Simulation summary

formula	symmetry	system	theory	remark	result
ScInF4	C2/c	F vacancy, site 8f at 0.11 0.1 0.94	r²SCAN with HSE06 band edges	further charges may be stable	ZPL (h⁺ capture at q = 0) 2.01 eV; dFC (hole capture, initial charge state 0) 1.05 eV; avg. phonon energy (h⁺ capture at q = 0) 29 meV; classical hole capture barrier (q = 0) 0.22 eV; PL peak position for radiative hole capture by the 0 charge state 0.96 eV; free-to-bound emission linewidth at 300 K (hole capture in charge state 0) 0.58 eV
LiNb0.5Ta0.5O3	R3c	random alloy	hybrid DFT (HSE06)	-	bandgap calculated with spin–orbit coupling (SOC) 5.05 eV; calculated minimum direct band gap 5.11 eV; calculated bowing parameter b of the energy gap 0.67 eV; bowing parameter with spin-orbit coupling 0.58 eV
La2GaN3	C2/c	C on N's site, site 4e at 0 0.99 0.25	r²SCAN with HSE06 band edges	-	300 K emission peak width (FWHM) for capture of a CBM electron by the 0 charge state 0.41 eV
BeSeO3·H2O	P212121, orthorhombic	Li interstitial (Li_i)	r²SCAN with HSE06 band edges	further charges may be stable	ZPL (h⁺ capture at q = 0) 3.71 eV; dFC (hole capture, initial charge state 0) 2.44 eV; PL peak position for radiative hole capture by the 0 charge state 1.27 eV; free-to-bound emission linewidth at 300 K (hole capture in charge state 0) 0.98 eV